Simulation summary

With PBEsol on r2SCAN geometries, we obtain for vacancy-mediated migration of Cd in hexagonal Ti₃SiC₂ (#194) (on Si's site, paired with a vacancy of Si) (remark: not checked against measurements; activation energies built on it missed their lab check) a migration energy in the (001) plane of 0.80 eV and a highest transition-state energy among the impurity hops, referenced to the ground-state impurity–vacancy complex of 0.79 eV.